PBEsol, with HSE06's band energies run on defect chalcopyrite HgGa2S4 (I-4) finished: n-type weighted mobility μ_n(m_d*/m_0)^(3/2) = 26 cm²/(V s), electron mobility along the c axis = 220 cm²/(V s)
DFT-r2SCAN run on orthorhombic Ho2Mg3Ni2 (Cmmm, No. 65) finished: incompressibility = 56 GPa
DFT-r2SCAN run on NiIr2 (Immm) finished: shear modulus of elasticity = 170 GPa, Young's modulus = 435 GPa
DFT-r2SCAN run on tetragonal ordered In0.75Ga0.25P (I-42m, No. 121) finished: ΔE_f = -0.4 eV atom⁻¹